{"compound": "W_Ga + H near the interface of amorphous SiO₂ on amorphous InGaZnO₄", "system": "2.7 angstroms inside the InGaZnO₄ (amorphous) from interface 1", "method": "HISS", "remark": "one site in one model; one charge is only metastable; the glass itself may hold the carrier; the passivant doesn't stay bonded at the defect; includes a wider rearrangement of the stack; an unsure charge correction; its depth differs with its charge; the same calculation in HSE06 missed its lab check", "thermodynamic charge-state transition energy (+4/+2) measured from the valence band top of amorphous InGaZnO₄ [eV]": 3.82, "thermodynamic charge-state transition energy (+4/+1) measured from the valence band top of amorphous InGaZnO₄ [eV]": 3.57}
{"compound": "bare Cu(111)", "system": "Si atom (bonded to 3 H and Cl, and to 2 Cu of the surface) of intact adsorbed SiH3Cl, coverage 1.14 per nm²", "method": "r2SCAN ΔSCF on r2SCAN+rVV10 geometries", "remark": "not checked against measurements; at best metastable, as a reacted form is lower", "ΔE_B(Si 2p3/2) relative to Si bound to 3 H and Cl in gaseous SiH₃Cl, after adding the work function Φ of the adsorbate-free surface [eV]": -2.40, "initial-state part of the Si 2p3/2 shift (relative to Si bonded to 3 H and Cl in gaseous SiH3Cl, after adding the adsorbate-free surface's work function) [eV]": 1.09, "final-state (screening) part of the Si 2p3/2 shift (relative to Si bonded to 3 H and Cl in gaseous SiH3Cl, after adding the adsorbate-free surface's work function) [eV]": -3.49}
{"compound": "AlH₂(acetylacetonato) adsorbate on Al/Sc-terminated Al₃Sc(111)", "system": "acac: acetylacetonate", "method": "optB88-vdW//rev-vdW-DF2", "remark": "the same calculation in rev-vdW-DF2 missed its lab check on binding energies", "harmonic Gibbs free energy of adsorption at 10 Pa and 200 °C [eV]": -0.36, "harmonic Gibbs free energy of adsorption at 10 Pa and 300 °C [eV]": -0.04, "harmonic Gibbs free energy of adsorption at 10 Pa and 400 °C [eV]": 0.27}
{"compound": "amorphous SiO₂ surface with an OH density of 4.1 nm⁻²", "system": "reaction O-H* + Ru(dmbd)(CO)3 → O-Ru(CO)3(dmbd·H)* (Ru(dmbd)(CO)3 = tricarbonyl(2,3-dimethylbutadiene)ruthenium) at a full inhibitor layer of bis(dimethylamino)dimethylsilane (bound by SiMe2(NMe2)2 + H* → SiC4H12N* + C2H7N; 2.1 per nm²), 10 Pa gas pressure, 1.45 nm² cell", "method": "transition-state theory on ωB97M-V//r2SCAN+rVV10", "remark": "not checked against measurements; one patch of a glass that a learned potential made; the slab has a lower form; with estimated vibrations", "lg(k/s⁻¹) for the reaction starting from the adsorbed state, 250 °C": -15.1}
{"compound": "electron-attachment-induced fragmentation of vapor-phase WCl₃(OH) into WCl₂(OH)⁻ and neutral Cl", "method": "CCSD(T)//ωB97X-D3(BJ)", "remark": "not checked against measurements; a ground state's spin is unsure", "thermodynamic threshold (T = 0 K) [eV]": 2.32}
{"compound": "bare Co(0001)", "system": "reaction C6H6N* + H2 → aniline + H* at a full inhibitor layer of aniline (bound by aniline → C6H6N* + ½ H2; 2.0 per nm²), 1.47 nm² cell", "method": "r2SCAN+rVV10", "net Bader charge of the reacting N atom at the TS [e]": -1.17}
{"compound": "wurtzite ZnO", "space_group": "P63mc", "system": "Sn on Zn's site next to a vacancy of Zn, charge +1, spin 1/2, about C1 symmetry, nucleus: Zn with 4 O at 1.93 to 2.01 Å, 2.01 Å from the atom with the most spin", "method": "DD-PBE0 on HSE06 geometries", "remark": "the isotropic part lacks core polarization", "a_iso(⁶⁷Zn) [MHz]": -17.2, "⁶⁷Zn dipolar hyperfine coupling T (A∥ = a_iso + 2T) [MHz]": 2.19}
{"compound": "wurtzite AlN", "space_group": "P63mc", "system": "C on N's site next to a vacancy of N, charge +3, spin 1/2, about Cs symmetry, nucleus: N with 4 Al at 1.80 to 1.92 Å, 3.1 Å from the atom with the most spin, mean of 2 alike", "method": "PBEsol on HSE06 geometries", "¹⁴N isotropic hyperfine coupling constant [MHz]": -0.18, "axial part b of the ¹⁴N hyperfine interaction (A∥ = a_iso + 2b) [MHz]": 1.02, "¹⁴N NQCC [MHz]": -0.41, "net spin within the atom's Voronoi cell [electrons]": 0.016}
{"compound": "bare Si(100)-p(2×2) buckled-dimer surface", "system": "etch step (*Si)2(*SiCl)SiCl → the surface without it + SiCl2(g) (SiCl2 leaving, with its neighbour's Cl; once the site has reacted with 1 Cl2), 1.18 nm² supercell", "method": "RPBE//r2SCAN+rVV10", "remark": "r2SCAN+rVV10 missed its lab check on barriers; for the first to leave a perfect terrace; it's only for a move to another site; the saddle may be that of another motion", "activation energy E_a [eV]": 3.03, "reverse activation barrier relative to the adsorbed products [eV]": 0.72, "overall activation barrier including product desorption (maximum energy increase from any state to a subsequent one) [eV]": 4.18}
{"compound": "O-site vacancy in an amorphous InGaZnO₄ model cooled at 3 K/ps", "method": "HISS", "remark": "a learned potential made the glass; not checked against measurements; leaves out sites that trap nothing; some of its traps are shallow in r2SCAN, and may ionise in a larger cell", "site-to-site standard deviation of the +2/0 thermodynamic transition level [eV]": 0.47, "spread (1σ) of the +2/0 defect transition level over sites, once any downhill hop has occurred in each charge state [eV]": 0.35, "standard deviation across sites of the ε(+2/0) level, with the +2 and 0 states at the same site [eV]": 0.41}
{"compound": "ZnO (P63mc) with Si on 2.78% of the Zn sites (1.2×10²¹ cm⁻³)", "system": "periodic array of neutral dopants, at the undoped r2SCAN lattice, no spin-orbit coupling", "method": "LAK on r2SCAN geometries", "remark": "the same calculation in HSE06 missed its lab check", "computed ΔE_g on doping (host-like band edges) [eV]": -0.096}
{"compound": "isolated neutral Si–Ru atom pair", "system": "lowest state found, impact parameter b = 0, vs. E_cm", "method": "scalar-relativistic CCSD(T)", "remark": "not checked against measurements", "minimum internuclear distance at a collision energy of 1000 eV [Å]": 0.525, "minimum internuclear distance at a collision energy of 3000 eV [Å]": 0.3551}
{"compound": "amorphous phase of In-Ga-Zn-O with 1:2:1 cation stoichiometry", "system": "Ga atom (bonded to 5 O at 1.87 to 2.00 Å), defect-free quenched configuration #3", "method": "r2SCAN meta-GGA", "remark": "such values missed their lab check; a learned potential made the glass", "nuclear quadrupole coupling constant C_Q of ⁷¹Ga [MHz]": -10.0, "electric field gradient asymmetry parameter": 0.73}
{"compound": "beryllium- and germanium-codoped wurtzite AlN, with 25% and 25% of cation sites occupied, respectively", "system": "σ = 0, monodomain, single SQS configuration, Al₂₄Be₁₂Ge₁₂N₄₈", "method": "DFT (PBEsol)", "remark": "not checked against measurements", "elastic stiffness constant C11 [GPa]": 367, "elastic stiffness constant C12 [GPa]": 119, "elastic stiffness constant C13 [GPa]": 93, "elastic stiffness constant C33 [GPa]": 377, "elastic stiffness constant C44 [GPa]": 108}
{"compound": "N-transfer step from adsorbed HCN to the Ir(111) surface, HCN* → CH* + N*", "method": "rev-vdW-DF2", "remark": "this method missed its lab check", "reaction barrier measured from the adsorbed reactant [eV]": 0.86, "apparent activation barrier, referenced to the gas-phase reactant [eV]": -0.56}
{"compound": "Mo(NtBu)2(NMe2)2 adsorbed on amorphous Si3N4 with 4.3 NH2 and 4.3 NH per nm²", "system": "coverage 0.43 × 10¹⁴ cm⁻², molecular state", "method": "r2SCAN+rVV10", "remark": "not checked against measurements; partly dissociated, with a bond stretched by over 18%; one small patch, and a learned potential made the glass; the surface is metastable, as it has a lower form; a bond of the surface opens", "adsorption energy, negative when adsorption is favourable [eV]": -1.40}
{"compound": "the gas-phase dissociative ionization e⁻ + V(OMe) → V⁺ + OCH3 + 2 e⁻", "method": "ωB97M-V//ωB97X-D3(BJ)", "remark": "not checked against measurements; unsure, as CCSD(T) disagrees", "thermodynamic threshold (T = 0 K) [eV]": 10.33}
{"compound": "gas-phase reaction e + SiS₂ → SiS + S⁺ + 2e", "method": "B2GP-PLYP-D3(BJ)//ωB97X-D3(BJ)", "remark": "not checked against measurements", "thermodynamic threshold (T = 0 K) [eV]": 13.67}
{"compound": "H/Ru(0001) (1 ML, fcc hollow)", "system": "surface Ru atom (bonded to 2 H and 9 Ru; level with the adsorbate-free surface's top heavy atom; one of 3 alike) beside reacted (3-aminopropyl)triethoxysilane (turned into C9H24NO3Si (with H from the slab, with no bond to the surface)), surface coverage 0.63 nm⁻²", "method": "RPBE ΔSCF on r2SCAN+rVV10 geometries", "remark": "its lab check passed, but had no case like this; other products may be lower", "ruthenium 3d5/2 electron binding energy below the Fermi level after calibration against a single experimental peak [eV]": 279.72, "Ru 3d5/2 core-level shift with respect to the substrate line [eV]": -0.27}
{"compound": "bare TiN(100)", "system": "reaction thiophene → C4H3S* + H* (by C-H scission, with the H going to the surface's N), 1.16 nm² cell", "method": "r2SCAN+rVV10", "remark": "its electronic state is in doubt", "H–N separation at the saddle point for the bond that forms [Å]": 1.29, "d_TS(C–H) of the bond cleaved in the reaction [Å]": 1.43, "lower bound on the magnitude of the imaginary vibrational frequency at the transition state [cm⁻¹]": 1231}
{"compound": "gaseous TiH(N(CH3)2)Cl2", "method": "ωB97X-D3(BJ)", "molecular dipole moment [D]": 4.10}
{"compound": "rutile-structured SnO₂(110) after surface fluorination to 9.3 F/nm²", "system": "reaction Sn(CH3)3* + F* + Al(CH3)3(g) → Sn(CH3)4* + AlF(CH3)2(g) at a top Sn atom (originally bonded to 5 O and 1 F), 1.29 nm² supercell", "method": "rev-vdW-DF2//r2SCAN+rVV10", "remark": "not checked against measurements; a state may be metastable; sensitive to the slab's thickness; the last uptake includes an O atom's return to its site", "reaction energy of the ligand uptake step [eV]": 0.34}
{"compound": "m-zirconia", "system": "H–F complex (Hᵢ–F_{O}), charge +1, spin 1/2, on the O site with 3 Zr at a mean 2.09 Å, about C1 symmetry, nucleus: Zr with 7 O at 2.08 to 2.25 Å, 3.25 Å from the atom with the most spin", "method": "HSE06 hybrid DFT", "remark": "this charge is never the stable one", "net spin within the atom's Voronoi cell [electrons]": 0.126, "PAW-sphere s spin population of the atom [electrons]": 0.009, "PAW-sphere p spin population of the atom [electrons]": 0.001, "integrated d spin density inside the atomic PAW sphere [electrons]": 0.084, "f-projected spin magnetization within the atom's PAW sphere [electrons]": 0.001}
{"compound": "dissociation of aqueous [NbO(C₆H₅O₂)(OH)₂(H₂O)] into H⁺ and [NbO(C₆H₄O₂)(OH)₂(H₂O)]⁻", "system": "ligand, in any protonation state: catecholate", "method": "ωB97M-V/SMD//B3LYP-D4 with 12 explicit outer waters plus a DLPNO-CCSD(T) correction found without them", "remark": "the same calculation in ωB97M-V/SMD missed its lab check; the method's mean absolute error on like measurements is 1.9 log units", "pKa (25 °C)": 2.7}